LuGa2 (space group P6/mmm) / WC / electronic density of states near the Fermi level (within about 0.2 eV): 0.355 states/eV per atom / avg. Fermi velocity vF: 7.246 10⁵ m/s
MoSn2S5Se (space group P3m1) / HSE06 (remark: doubtful: it includes the strain energy of another functional's geometry) / ΔHf: -0.35 eV per atom